Ba7Al13 in P-3m1, In substituting for Al (11-fold site), 1 in 26 by DFT (r2SCAN) -> ΔE_sub -0.34 eV